DFT results

According to DFT (r2SCAN), ordered Hf$_{0.5}$Ti$_{0.5}$O$_2$ [Pmn2$_1$, #31] (at 5 GPa) has a directional harmonic mean hole mass ⟨1/m$_h$*⟩⁻¹ of 1.954 m0.
According to DFT-PBEsol, InNbO$_4$ [Cmmm, #65] (+1% biaxial strain in the (001) plane) has a directional harmonic mean hole mass ⟨1/m$_h$*⟩⁻¹ of 1.957 m0, an E(ε) − E(0) of 2.086 meV per atom and an average in-plane stress (σ$_{xx}$ + σ$_{yy}$)/2 (tensile > 0) of 3.043 GPa.
According to GFN1-xTB (tight binding), HfSi$_5$N$_8$ [Pm, #6] has a directional harmonic mean hole mass ⟨1/m$_h$*⟩⁻¹ of 2.447 m0, an arithmetic mean of the Voigt and Reuss shear moduli of 54.56 GPa, an E$_{Hill}$ of 147.3 GPa, a Poisson's ratio (Hill) of 0.349 and a longitudinal sound speed in the polycrystalline material of 7.449 km/s.
At the DFT-PBE level, BaPbTi$_2$O$_6$ [Amm2, #38] (+1.5% biaxial strain in the (001) plane, other dimensions held) shows a directional harmonic mean hole mass ⟨1/m$_h$*⟩⁻¹ of 1.481 m0, an E(ε) − E(0) of 5.960 meV per atom and an average in-plane stress (σ$_{xx}$ + σ$_{yy}$)/2 (tensile > 0) of 4.688 GPa.
According to DFT (LDA), ScAgSe2 [R3m] has a directional harmonic mean hole mass ⟨1/m$_h$*⟩⁻¹ of 0.288 m0.
At the mBJ level, Sc$_2$Al$_3$B$_3$N$_8$ [Pm, #6] (at 2 GPa) shows a directional harmonic mean hole mass ⟨1/m$_h$*⟩⁻¹ of 1.425 m0.
At the DFT-PBEsol level, InAl$_2$F$_9$ [P4/mmm, #123] shows a directional harmonic mean hole mass ⟨1/m$_h$*⟩⁻¹ of 2.808 m0.
At the DFT-PBEsol level, NaLiS2 [P63/mmc] (remark: doubtful) shows a directional harmonic mean hole mass ⟨1/m$_h$*⟩⁻¹ of 0.837 m0.
At the PBE+D3 level, CuC5N3H4S [P21] (at 4 GPa) (remark: doubtful) shows a directional harmonic mean hole mass ⟨1/m$_h$*⟩⁻¹ of 1.523 m0.
At the DFT (r2SCAN) level, Ba$_3$ZnTa$_2$O$_9$ [P$\bar{3}$m1, #164] (remark: doubtful) shows a directional harmonic mean hole mass ⟨1/m$_h$*⟩⁻¹ of 1.334 m0.
According to DFT-PBE, WCrO6 [Cmm2] (+5.4% shear strain between [010] and [001]) (remark: doubtful) has a directional harmonic mean hole mass ⟨1/m$_h$*⟩⁻¹ of 1.845 m0.
According to r2SCAN+rVV10, Ga5AlSb6 [P3m1] (at 6 GPa) has a directional harmonic mean hole mass ⟨1/m$_h$*⟩⁻¹ of 0.122 m0.
At the DFT (LDA) level, ScCl$_3$ [R$\bar{3}$, #148] (+1.5% biaxial strain in the (0001) plane) shows a directional harmonic mean hole mass ⟨1/m$_h$*⟩⁻¹ of 1.005 m0, an E(ε) − E(0) of 0.920 meV per atom and an average in-plane stress (σ$_{xx}$ + σ$_{yy}$)/2 (tensile > 0) of 0.881 GPa.
According to PBEsol+U, HfZrGe$_2$O$_8$ [I$\bar{4}$, #82] (on the lattice of HfZrSi2O8) (remark: doubtful) has a directional harmonic mean hole mass ⟨1/m$_h$*⟩⁻¹ of 1.387 m0.
At the DFT (LDA) level, h-BN [P6$_3$/mmc, #194] (+3% biaxial strain in the (0001) plane, other dimensions held) (remark: doubtful) shows a directional harmonic mean hole mass ⟨1/m$_h$*⟩⁻¹ of 0.925 m0.
According to PBE+D3(BJ), SiO$_2$ [P6$_2$22, #180] (remark: doubtful) has a directional harmonic mean hole mass ⟨1/m$_h$*⟩⁻¹ of 2.652 m0.
According to SCAN, ordered In$_{0.2}$Al$_{0.8}$P [R3m, #160] has a directional harmonic mean hole mass ⟨1/m$_h$*⟩⁻¹ of 0.386 m0.
According to rev-vdW-DF2, TiSiC2 [P3m1] has a directional harmonic mean hole mass ⟨1/m$_h$*⟩⁻¹ of 0.601 m0.
At the revTPSS level, ordered MgTe$_{0.5}$Se$_{0.5}$ [P$\bar{6}$m2, #187] (remark: doubtful) shows a directional harmonic mean hole mass ⟨1/m$_h$*⟩⁻¹ of 0.355 m0.
At the DFT-PBE level, ordered Mg$_{0.25}$Zn$_{0.75}$Se [Pmm2, #25] shows a directional harmonic mean hole mass ⟨1/m$_h$*⟩⁻¹ of 0.283 m0, an arithmetic mean of the Voigt and Reuss shear moduli of 23.58 GPa, an E$_{Hill}$ of 61.71 GPa, a Poisson's ratio (Hill) of 0.308 and a longitudinal sound speed in the polycrystalline material of 4.322 km/s.
According to DFT-PBEsol, ordered Sn$_{0.125}$Si$_{0.875}$C [P3m1, #156] has a directional harmonic mean hole mass ⟨1/m$_h$*⟩⁻¹ of 0.611 m0.
At the PBE+D3(BJ) level, Al$_3$B$_5$N$_8$ [Pm, #6] (at 1 GPa) (remark: doubtful) shows a directional harmonic mean hole mass ⟨1/m$_h$*⟩⁻¹ of 1.142 m0.
According to DFT (LDA), alpha-AgAlO$_2$ (remark: doubtful) has a directional harmonic mean hole mass ⟨1/m$_h$*⟩⁻¹ of 1.256 m0.
According to DFT-PBEsol, an ultrathin sheet of VSeTe (+2% uniaxial strain along a shortest lattice vector) (remark: doubtful: the gap is so narrow that the bands may be inverted) has a directional harmonic mean hole mass ⟨1/m$_h$*⟩⁻¹ of 0.960 m0.